Simulation summary

formula	space group	case	method	remark	ZPL position for electron capture by a center of charge +1 [eV]	lattice reorganization energy λ (e⁻ capture, initial q = +1) [eV]	average phonon energy ⟨ħω⟩ for electron trapping at a defect of charge +1 [meV]	lower-bound estimate of the Huang–Rhys parameter S for electron trapping in charge state +1	classical energy barrier to non-radiative electron capture by the defect in charge state +1 [eV]	emission maximum assuming radiative electron capture by a center of charge +1 [eV]
alpha-Si3N4	P31c	Nb on Si's site, on the 6c site with 4 N neighbours at a mean 1.74 Å	HSE	this method missed its lab check on levels	3.27	0.69	114	6.0	2.41	2.58